Simulation summary

Calculations on the recoil ejection of Si from the surface of Si(100)-(2×1):Br with one Br per dimer Si atom (outward kick perpendicular to the surface on the Si atom (4 Si-Si surface bonds, 3.31 Å below the top atom), 1.18 nm² supercell at 0 K, one trajectory after 17.93 eV recoil) with r2SCAN molecular dynamics yield a greatest force pulling the Si back of 6.49 eV/Å, a rise of the Si at the greatest force of 2.66 Å, an angle of its flight from the normal (as the Si comes clear) of 42 degrees, a kinetic energy of its lateral motion (as the Si comes clear) of 1.30 eV, a kinetic energy of the slab (as the Si comes clear) of 2.12 eV and a largest displacement in the slab (as the Si comes clear) of 1.35 Å.